Crystal	Space group	Method	Remark	Result
SnHf3Si4O16	P-4m2, no. 115	r2SCAN	-	density 6.59 g/cm³; cohesive energy 6.77 eV/atom
Ni3Ge3V2O12	I212121, no. 24	r2SCAN+U	the magnetic order is undecided	net magnetic moment 0.10 μB/atom
Yb4ZrN4	P2/m	r2SCAN	the magnetic order is undecided	net magnetic moment 0.00 μB/atom
Ir8O (iridium oxide)	R-3m, no. 166	r2SCAN	-	formation energy 0.13 eV/atom